transition-state theory on HSE06-D3(BJ)//r2SCAN+rVV10 predicts that the reaction O-SiHMe2* + O3 → O-SiMe2(OOOH)* (oxidant's insertion; following O-H* + SiH2Me2 → O-SiHMe2* + H2; the grafted Si is bonded to one O of the surface) on α-cristobalite SiO$_2$(101) terminated by 4.9 non-geminal single silanol groups per nm² (cell cross-section 1.63 nm² parallel to the surface) (remark: not checked against measurements; one determinant describes ozone poorly) has a log10 of the rate constant of crossing the barrier in s⁻¹ (from the adsorbed state, 300 °C) of 10.6 and a log10 of the rate constant of crossing the barrier in s⁻¹ (from the adsorbed state, 400 °C) of 10.8.